Simulation summary

| Compound | Symmetry | Case | Method | Volume per atom [Å³ per atom] |
|---|---|---|---|---|
| Sc3AlGaN5 | Imm2, orthorhombic | (010) biaxial strain, ε = +0.75% | DFT-PBE | 10.7 |
| TaW2N3 | P-3m1, trigonal | at 9 GPa | DFT-PBE | 10.2 |